Calculated properties

## diamond cubic Si [Fd-3m], C on Si's site next to interstitial N, charge 0, spin 1/2, about C1 symmetry, nucleus: Si with 4 Si at 2.32 to 2.41 Å, 2.37 Å from the atom with the most spin
r2SCAN on HSE06 geometries results
remark: the isotropic part lacks core polarization
²⁹Si isotropic hyperfine coupling constant: -46.0 MHz
anisotropic HF interaction constant b for ²⁹Si (defined by A∥ = a + 2b): -2.74 MHz